formula; space group; system; functional; remark; result
Ru(0001) with 4.0 Cl/nm² on the terrace; -; etch step *RuOCl2 + *Cl → RuOCl3(g) (the Ru is an adatom, and takes Cl from the terrace), 1.01 nm² supercell; RPBE//r²SCAN+rVV10; "not checked against measurements; the saddle may be that of another motion"; "activation energy E_a 0.72 eV; reverse barrier height referenced to the adsorbed products 0.06 eV"
gas-phase ion-pair formation e⁻ + SiH2=NH → SiH2N⁺ (rearranged) + H⁻ + e⁻; -; parent molecule: silanimine; ωB97M-V//ωB97X-D3(BJ); not checked against measurements; thermochemical threshold E_th(0 K) 10.94 eV
isolated Pt atom on suspended single-layer h-BN containing a V_B, strained 6% biaxially in tension; -; -; RPBE on r²SCAN+rVV10 geometries; the same calculation in r2SCAN+rVV10 missed its lab check; "binding energy at the most stable site, relative to the free atom (positive = bound) 6.56 eV; E_TS − E_free atom for penetration through the sheet -6.05 eV; energy relative to an adatom on the pristine sheet at its deepest site -5.09 eV; E_TS for penetration vs. adatom on the pristine sheet -4.58 eV"
HfO2 with the antipolar Pbca structure; -; on a (101) polar-phase template at -2% epitaxial strain, each phase in its own minimum-energy orientation; r2SCAN; not checked against measurements; energy relative to the polar o-phase (Pca2_1) film -25.4 meV per formula unit
gas-phase dissociative electron attachment e⁻ + TeH(OEt) → Te(OEt) + H⁻; -; -; PBE0-D3(BJ)//ωB97X-D3(BJ); not checked against measurements; thermochemical threshold E_th(0 K) 1.97 eV
gas-phase reaction AlH2F → AlF + H2; -; -; transition-state theory on CCSD(T)//ωB97M-V with Lindemann falloff; the same calculation in ωB97M-V missed its lab check on main-group rates; log10 of the first-order rate constant in s⁻¹ at 300 °C under 100 Pa of N2 -19.0
V_O near the a-Al2O3/a-InGaZn4O7 interface; -; 2.1 Å from interface 2 in a-Al2O3, coordinated by 3 Al; r2SCAN; "one site in one model; shallow levels aren't counted; a nearby site is lower; a lower state of another sort isn't counted; a lower structure may be missing"; stable charge q between the valence and conduction band edges of a-InGaZn4O7 2 e
clean Mo(110) surface; -; Ru atom (bonded to 4 O) of intact adsorbed RuO4, coverage 0.89 × 10¹⁴ cm⁻²; PBEsol ΔSCF on r²SCAN+rVV10 geometries; "its lab check passed, but had no case like this; partly dissociated, with a bond stretched by over 18%; its calibration, in a metal, may not carry over; at best metastable, as a reacted form is lower; less sure for a transition metal in a compound"; Ru 3d5/2 core-electron binding energy (CEBE) from E_F on a scale anchored to one measured line 280.74 eV
an extra Ga atom in hydrogenated amorphous silicon carbonitride (SiCN:H) with 39% H; -; charge +2, Fermi level at mid-gap, mean over cells' lowest sites; HSE06 on r²SCAN geometries; "not checked against measurements; the glass is a bond-switching model; charge or spin leaves the guest in some cells; an electronic state is unsure"; solution energy referenced to the isolated Ga atom 1.13 eV
reversible dissociation of H3NSO3(aq) to H2NSO3⁻(aq) and H⁺(aq); -; ligand, in any protonation state: sulfamate; LC-ωPBE-D3(BJ)/SMD//B3LYP-D4 with no outer waters and a literature proton hydration energy; "the same calculation in ωB97M-V/SMD missed its lab check; the method's mean absolute error on like measurements is 3.8 log units"; −log K_a at 25 °C 0.8
CCHCH(O)CHC* → CCHCHCHC* + O* on Ir(111); -; -; optB88-vdW//rev-vdW-DF2; the same calculation in rev-vdW-DF2 missed its lab check; activation barrier relative to the adsorbed reactant 0.49 eV
gas-phase reaction Si2Cl6 → SiCl2SiCl3 + Cl; -; -; r²SCAN+rVV10//PBE0-D3(BJ); not checked against measurements; enthalpy of reaction at 298 K 437.9 kJ/mol
γ-TiCu; P4/nmm; r2SCAN structure; PBEsol; -; "areal ballistic conductance for transport normal to the (001) plane 0.561 ×10¹⁵ S/m²; areal ballistic conductance for transport normal to the (100) plane 0.753 ×10¹⁵ S/m²; areal ballistic conductance for transport normal to the (110) plane 0.721 ×10¹⁵ S/m²; areal ballistic conductance for transport normal to the (101) plane 0.730 ×10¹⁵ S/m²; areal ballistic conductance for transport normal to the (111) plane 0.716 ×10¹⁵ S/m²"
gas-phase reaction PH2(OH) → PH + H2O; -; -; transition-state theory on r²SCAN-D4//PBE0-D3(BJ); "not checked against measurements; the products need a change of spin"; "lg(k∞/s⁻¹) at T = 200 °C -15.5; lg(k∞/s⁻¹) at T = 300 °C -10.4; lg(k∞/s⁻¹) at T = 400 °C -6.8"
Sc-substituted AlN in the layered hexagonal phase, kept flat, with Sc at 33.3% cation-site occupancy; -; 0% biaxial strain relative to the wurtzite phase's (0001) plane, one Al32Sc16N48 SQS cell; HSE06 on r²SCAN+rVV10 geometries; this method missed its lab check; theoretical bandgap energy (counting any defect levels) 2.49 eV
the reaction CH3CH(CH3)O* + NH3* → CH3CH(CH3)OH* + NH2* on N/Ti-terminated TiN(100); -; -; rev-vdW-DF2; not checked against measurements; reaction energy with each species adsorbed separately 1.00 eV